Calculated properties

LiTlPb₂O₆ [R3], In_Pb center (site 2 of 2), 1 in 8
functional: r2SCAN
unit cell dimension a: 5.578 angstrom
length of lattice vector c: 14.62 angstrom
average distance from the impurity site to the 6 nearest atoms: 2.190 angstrom
relative change in mean atomic volume: -0.477 %

In₅Ga₃Te₂Se₆ [P1], Bi_Se center (site 3 of 6), 1 in 12
functional: r²SCAN+D3(BJ)
unit cell dimension a: 4.018 angstrom
b: 8.730 angstrom
length of lattice vector c: 14.02 angstrom
average distance from the impurity site to the 3 nearest atoms: 2.797 angstrom
relative change in mean atomic volume: 1.135 %

LaVO₄ [I4₁/a]
functional: HSE06
unit cell dimension a: 5.185 angstrom
length of lattice vector c: 11.95 angstrom
calculated density: 5.250 g/cm³
mean NN distance: 1.840 angstrom
minimum interatomic distance: 1.706 angstrom

NaCuHf₂Se₅ [P2₁/m], Zn_Cu center, 1 in 4
functional: r2SCAN
unit cell dimension a: 3.795 angstrom
b: 16.33 angstrom
length of lattice vector c: 7.161 angstrom
average distance from the impurity site to the 4 nearest atoms: 2.426 angstrom
relative change in mean atomic volume: 0.281 %

MgTl₂CoF₆ [Fm3̄m], Ga_Co center, 1 in 4
functional: r2SCAN
unit cell dimension a: 8.222 angstrom
relative change in mean atomic volume: 0.911 %

Y₅RuCu₄, thin (110)-oriented layer, about 7 Å thick
functional: PBEsol
unit cell dimension a: 4.824 angstrom
b: 17.06 angstrom
mean NN distance: 2.852 angstrom
thickness d from the bottommost to the topmost atom: 4.874 angstrom

Ca₂PdIn [P4/mmm]
functional: r2SCAN
unit cell dimension a: 3.600 angstrom
length of lattice vector c: 7.639 angstrom

Cu2ZnSiS4 [Pmn21], Ga substituting for Si, 1 in 4
functional: r2SCAN
unit cell dimension a: 7.323 angstrom
b: 6.442 angstrom
length of lattice vector c: 6.139 angstrom
average distance from the impurity site to the 4 nearest atoms: 2.271 angstrom
relative change in mean atomic volume: 1.045 %

In₄GaAlP₆ [P3m1], As_P center (site 4 of 6), 1 in 18
functional: r2SCAN
unit cell dimension a: 4.078 angstrom
length of lattice vector c: 20.02 angstrom
average distance from the impurity site to the 4 nearest atoms: 2.501 angstrom
relative change in mean atomic volume: 0.576 %

InGaAlAs₃ [P3m1], Se_As center (next to 1 Al and 3 Ga), 1 in 12
functional: r2SCAN
unit cell dimension a: 4.138 angstrom
length of lattice vector c: 10.11 angstrom
average distance from the impurity site to the 4 nearest atoms: 2.597 angstrom
relative change in mean atomic volume: 1.475 %

CoCu₃Al₅ [C2]
functional: PBEsol
unit cell dimension a: 5.628 angstrom
b: 5.632 angstrom
length of lattice vector c: 8.969 angstrom

LaVO3 [R-3c]
functional: PBEsol
remark: not the ground state
unit cell dimension a: 5.530 angstrom
length of lattice vector c: 13.22 angstrom

Yb2Au2Pb [P4/mbm], As substituting for Pb, 1 in 6
functional: r2SCAN
unit cell dimension a: 8.066 angstrom
length of lattice vector c: 3.666 angstrom
average distance from the impurity site to the 14 nearest atoms: 3.380 angstrom
relative change in mean atomic volume: -1.192 %

Sr₂Rh₄AgSb₃ [P4̄m2], Au_Rh center (site 1 of 3), 1 in 16
functional: r2SCAN
unit cell dimension a: 4.537 angstrom
length of lattice vector c: 10.62 angstrom
average distance from the impurity site to the 4 nearest atoms: 2.726 angstrom
relative change in mean atomic volume: 1.466 %

CaAuAgIn [F4̄3m]
functional: r2SCAN
unit cell dimension a: 6.981 angstrom
calculated density: 8.976 g/cm³
mean NN distance: 3.023 angstrom
minimum interatomic distance: 3.023 angstrom

TaRu₂Fe [Fm3̄m]
functional: PBEsol
unit cell dimension a: 6.104 angstrom
calculated density: 12.82 g/cm³
mean NN distance: 2.643 angstrom
minimum interatomic distance: 2.643 angstrom